Formula; Symmetry; Theory; λ at the reflectance dip [nm]; Reflectance R(λ_dip) [%]
CaAg₂Al₂; No. 139; DFT (r2SCAN); 410; 48
Cu2HgSnTe2S2; Fmm2; r²SCAN+rVV10; 670; 30
Ca₃Ni₃Ga₈; No. 71; DFT (r2SCAN); 460; 50
DyAgSn; No. 186; DFT (r2SCAN); 410; 44
SnNb₃O₆; No. 193; DFT (r2SCAN); 410; 28
Ga₃Sn₅; No. 123; DFT (r2SCAN); 510; 83
TiCrMn2; P4/mmm; DFT (r2SCAN); 470; 39
Y₂Au₂Al; No. 127; DFT (r2SCAN); 420; 44